Calculated properties

Sr(SCN)2 in C2/c, Sr vacancy by DFT-HSE06 (remark: further charges may be stable) → (0/-2) charge transition level above the VBM 1.41 eV, (0/-2) charge transition level below the CBM 3.60 eV
cristobalite-type BPO4 in I-4, Be on B's site by DD-RSH-CAM (remark: further charges may be stable) → (0/-1) charge transition level above the VBM 3.39 eV, (0/-1) charge transition level below the CBM 9.04 eV
lutetium aluminum garnet (Lu3Al5O12), silicon atom occupying an aluminum lattice site, on the 24d position, fractional coordinates 0.38, 0, 0.25 by DD-RSH-CAM (remark: further charges may be stable) → (+1/0) charge transition level above the VBM 7.76 eV, (+1/0) charge transition level below the CBM 0.77 eV, (0/-1) charge transition level above the VBM 7.95 eV, (0/-1) charge transition level below the CBM 0.58 eV
B1 MgO, complex formed by a gallium atom occupying a magnesium lattice site and a boron atom occupying a magnesium lattice site by DFT-HSE06 (remark: B_Mg–Ga_Mg(-2) has rearranged away from the named sites; B_Mg–Ga_Mg(-3) has rearranged away from the named sites; the host may rearrange around B_Mg–Ga_Mg(-3); some electrons of B_Mg–Ga_Mg(-3) may be the host's own) → (-2/-3) charge transition level above the VBM 6.41 eV, (-2/-3) charge transition level below the CBM 0.13 eV
CdAl4Sb4S in #160, oxygen atom occupying an antimony lattice site, Wyckoff position 3a (0, 0, 0.95) by r2SCAN+rVV10 with HSE06 band edges → (+1/-1) charge transition level above the VBM 0.53 eV, (+1/-1) charge transition level below the CBM 0.82 eV
hexagonal YInO3 in #185, antisite indium on the yttrium sublattice, on the 4b lattice site, (x, y, z) = (1/3, 2/3, 0.04) by r2SCAN with HSE06 band edges → (+1/0) charge transition level above the VBM 0.61 eV, (+1/0) charge transition level below the CBM 2.96 eV
ordered PbZr0.5Ti0.5O3 in #160, aluminum atom occupying a zirconium lattice site by DFT-HSE06 → (+3/+2) charge transition level above the VBM 0.42 eV, (+3/+2) charge transition level below the CBM 3.47 eV, (+2/-1) charge transition level above the VBM 0.54 eV, (+2/-1) charge transition level below the CBM 3.36 eV
SnPO3F in #14, antisite oxygen on the fluorine sublattice by DFT-HSE06 → (+1/-1) charge transition level above the VBM 1.06 eV, (+1/-1) charge transition level below the CBM 3.39 eV